formula & space group & system & method & result \\
\hline
(11$\bar{2}$0) trigonal ordered Mg$_{0.5}$Zn$_{0.5}$O surface & P3m1, no. 156 & slab thickness = 6.6 Å & r²SCAN+rVV10 & ionization energy 6.04 eV \\
monoclinic BeCdHgS$_4$Zn & Cm, no. 8 & - & PET-OMat-S+D3(BJ) (machine-learned potential) & volume 20.7 Å³ per atom \\
monoclinic O$_5$TaV & P2$_1$/m, no. 11 & N substitutional on O (next to 1 V), 5% N doping & r2SCAN & lattice constant a 3.915 Å; lattice constant b 3.733 Å; lattice constant c 12.38 Å; mean distance from the doped site to its nearest neighbour 1.662 Å; change in volume per atom 0.248 % \\
monoclinic PtS$_4$Sn & P2/m, no. 10 & - & PBE+D3(BJ) & volume 20.0 Å³ per atom \\